First-principles data

crystal; case; functional; remark; smallest fluorine–hafnium–fluorine angle [degrees]; θ_max(F–Hf–F) [degrees]
gaseous HfCpF3⁻; doublet, anion of: (cyclopentadienyl)trifluorohafnium; ωB97X-D3(BJ); the ion is at best metastable; 86; 138